wurtzite GaN, germanium substituting for nitrogen (GeN), charge +2, spin 3/2, about C3v symmetry, nucleus: Ga with 4 N at 1.95 to 1.96 Å, 3.31 Å from the atom with the most spin by hybrid DFT (HSE06) (remark: the isotropic part lacks core polarization) => principal value of A(⁶⁹Ga) closest to zero -7.44 MHz, middle principal value of A(⁶⁹Ga) by magnitude -7.49 MHz, largest-magnitude principal value of the ⁶⁹Ga hyperfine tensor -7.49 MHz